Crystal; Space group; Case; Functional; Remark; Net spin moment of the cell [μB]; Largest spin moment on one atom [μB]
ordered GaSe0.625S0.375; P3m1; substitutional Si impurity at the Ga site (SiGa) (site 5 of 8), doped with 12.5% silicon; LDA; doubtful; 0.096; 0.012